DFT results

crystal & symmetry & case & functional & density of states N(E) averaged over approximately E$_{F}$ ± 0.4 eV [states/eV per atom] \\
\hline
Pb$_{2}$Ta & Fddd & cell parameters taken from TaSn$_{2}$ & r²SCAN & 0.468 \\